magnesium mercury bromide MgHgBr$_4$ (space group P$\bar{4}$m2); r2SCAN+D3(BJ); computed minimum direct band gap: 2.451 eV
strontium lead titanium oxide SrPbTi$_2$O$_6$ (space group I$\bar{4}$2m), under 16 GPa; PBEsol; lattice parameter a: 5.374 angstrom; c-axis lattice parameter: 7.691 angstrom; crystallographic density D$_x$: 7.275 g/cc; mean distance to the closest neighbouring atom: 2.042 angstrom; smallest first-neighbour distance of oxygen: 1.914 angstrom; longest center-to-vertex distance in the O coordination polyhedron: 1.923 angstrom
iron nickel boride FeNiB (space group Ima2); r²SCAN; computed bandgap: 0.0 eV
high quartz (silica); r²SCAN; effective mass of electrons: 0.52 mₑ; vs experiment: SiO2 (amorphous): electron mass = 0.5 m_e (film, tunnelling effective mass, thermally grown thin oxide, Fowler-Nordheim tunnelling)